Computed values

HSE06 predicts that tetragonal Pb$_6$CdSe$_7$ [I4/mmm] has a theoretical E$_{gap}$ of 0.94 eV.

PET-OMAD-S (machine-learned potential) gives trigonal SrCaLi$_2$P$_2$ [P$\bar{3}$m1] a lowest zone-center optical phonon frequency (negative if imaginary) of 108.6 1/cm.

PBEsol predicts that rhombohedral LuCaPO [R$\bar{3}$m] has an effective mass of electrons of 1.62 m₀.

SCAN+rVV10 gives tetragonal CaPtSiGe$_2$ [I4mm] (+2.4% isotropic strain within the (110) plane) a theoretical E$_{gap}$ of 0.00 eV.

HISS predicts that monoclinic Hf$_3$S$_4$Te$_2$ [C2/m] has a density of states within about 0.2 eV of the Fermi energy of 0.026 states/eV per atom.

LDA gives Cu3Pt [I4/mmm] a volume per atom of 12.0 Å³ per atom.

PBEsol+DMFT predicts that cubic Ni$_3$PtAl$_8$ [Pm$\bar{3}$m] has a largest paramagnetic-state d-shell local moment at long times of 0.030 μ_B, a maximum equal-time d-shell moment of 0.932 μ_B and a m*/m$_{band}$ of 1.045.

r2SCAN+rVV10 predicts that monoclinic CuSiS$_3$ [C2/m] has a crystallographic density D$_x$ of 3.127 g cm⁻³, an average distance from each atom to its closest neighbor of 2.164 Å, a lattice parameter a of 12.64 Å, a cell length b of 3.370 Å, a c-axis lattice parameter of 9.411 Å and a lattice angle β of the conventional cell of 95.78 degrees.

PBEsol gives tetragonal Ca$_2$CdAl$_7$ [P4mm] a ΔH$_f$ of -0.20 eV per atom.

MACE-MPA-0+D3(BJ) (machine-learned potential) predicts that tetragonal MgCdSe$_2$ [P$\bar{4}$m2] has a volume per atom of 27.4 Å³ per atom.

MACE-MPA-0 (machine-learned potential) gives GaPbIO6 [P312] a ΔH$_f$ of -1.17 eV per atom.

PET-OMat-S (machine-learned potential) predicts that orthorhombic Sc$_2$AlSiGe [Imm2] has a shear modulus (VRH average) of 53.12 GPa, an E$_{Hill}$ of 133.5 GPa, a polycrystalline Poisson's ratio ν (Hill average) of 0.257, a longitudinal wave speed c$_L$ in a polycrystal of 6.405 km/s, a transverse wave speed c$_T$ in a polycrystalline solid of 3.665 km/s and a Θ$_D$ (elastic) of 460.3 K.

PBEsol predicts that cubic SrCaMgGa [F$\bar{4}$3m] has a ΔH$_f$ of -0.23 eV per atom.

PBEsol predicts that rhombohedral La$_2$RhSe [R$\bar{3}$m] has a ΔH$_f$ of -1.26 eV per atom.

BEEF-vdW predicts that rhombohedral MnFe$_2$Ni [R$\bar{3}$m] has a magnetic moment per atom of 2.26 μB/atom.

r2SCAN predicts that hexagonal Mg$_5$Cu [P$\bar{6}$2m] has a resistivity ρ at 300 K of 6.2 μΩ cm.

PBEsol gives TiW4 [I4/m] a lowest zone-center optical phonon frequency (negative if imaginary) of 153.9 1/cm.

PET-OMat-S (machine-learned potential) gives GaAlBiSb [Cc] a lowest zone-center optical phonon frequency (negative if imaginary) of 42.64 1/cm.

PET-OMAD-S (machine-learned potential) gives Nb3GaC2 [P63/mmc] (remark: without LO-TO splitting) a highest-frequency Γ mode without LO–TO splitting of 629 1/cm.

GW (G0W0@HSE06) predicts that trigonal GaAl$_2$P$_2$As [P3m1] (at 1 GPa) has a theoretical E$_{gap}$ of 2.24 eV.

PET-OMAD-S (machine-learned potential) predicts that monoclinic La$_2$Zn$_3$Al [Cm] has a bulk modulus B$_0$ of 56 GPa.

r2SCAN predicts that cubic CrMn$_2$Ga [Fm$\bar{3}$m] (+1.2% isotropic strain within the (001) plane) (remark: doubtful: the run may have ended in a false, metastable or unconverged electronic or spin state) has a volume per atom of 15.4 Å³ per atom.

r2SCAN gives rhombohedral SnGePAs [R3m] an in-plane ρλ product of 12.97 10⁻¹⁶ Ω m² and a ρ$_0$ × λ (∥ c) of 49.40 10⁻¹⁶ Ω m².

PET-MAD-S 1.6+D3(BJ) (machine-learned potential) gives β-V$_2$O$_5$ (ε = +2.4% along [100], all other strain components zero) a lowest zone-center optical phonon frequency (negative if imaginary) of 89.17 1/cm.